## trigonal ordered Sn0.25Ge1.75C (P3m1), +0.5% uniaxial strain along [11-20]
DFT (r2SCAN) results
density of states within about 0.4 eV of the Fermi level: 0.137 states/eV per atom
energy relative to the unstrained cell: 0.188 meV/atom
uniaxial stress, positive in tension: 0.838 GPa

## tetragonal MgLa (P4/nmm)
mBEEF results
formation energy: 0.0 eV/atom
measured: MgLa (ζ): formation enthalpy -18 kJ/mol

## rhombohedral ordered Sn0.5Ge0.2Si0.3 (R3m)
LAK results
density of states within about 0.2 eV of the Fermi level: 0.104 states/eV per atom

## CuPt-ordered GaP0.5As0.5 (R3m), -0.5% biaxial strain in the (0001) plane
DFT (r2SCAN) results
energy relative to the unstrained cell: 0.732 meV/atom
mean in-plane stress, positive in tension: -0.962 GPa

## orthorhombic OsAs4 (C222_1)
hybrid DFT (HSE06) results
computed band gap: 1.0 eV

## rhombohedral ordered In0.6Ga0.2Al0.2P (R3m), on the lattice of In3GaAlAs5
DFT (r2SCAN) results
lowest optical phonon at the zone centre (negative if imaginary): 45.39 cm⁻¹

## rhombohedral barium hexafluorostannate (BaSnF6) (R-3m)
SevenNet-0 (machine-learned potential) results
volume: 16 Å³/atom

## tetragonal ordered Ba0.5Ca0.5InAlTe4 (P422), -3% biaxial strain in the (001) plane, other dimensions held
hybrid DFT (HSE06) results
computed smallest direct gap: 1.701 eV

## rock-salt CaO (Fm-3m)
DFT (PBEsol) results
computed band gap: 3.5 eV
measured: band gap 7.0 eV

## rhombohedral NaSrSCl (R3m)
RS-DDH results
computed smallest direct gap: 5.245 eV

## orthorhombic ordered In0.75Al0.25P0.5As0.5 (Pmm2)
DFT (PBEsol) results
formation energy: -0.3 eV/atom

## trigonal Cu2Pt3 (P-3m1)
hybrid DFT (HSE06) results
density of states within about 0.2 eV of the Fermi level: 0.649 states/eV per atom